First-principles data

Task: estimate the MACE-MPA-0 (machine-learned potential) result for Rh3Sr2Sb4 (space group Fmmm).
Answer: bulk modulus 44 GPa

Q: What does DFT-PBEsol give for hexagonal iron germanide (10-11) (10.6 Å thick film)?
A: The work function is 4.83 eV.

Q: What does DFT-PBEsol give for Mg8N4H3F (space group R-3m) (remark: doubtful: the cell and its end members may not have kept one structure)?
A: The energy of mixing from Mg2NF and Mg2NH in the Fd-3m structure is 4.009 meV/atom.

Q: What does optB88-vdW give for Cu substituting for Mg in AlB2-type MgB2 (space group P6/mmm) (6.25% Cu)?
A: The density of states within about 0.4 eV of the Fermi level is 0.229 states/eV per atom.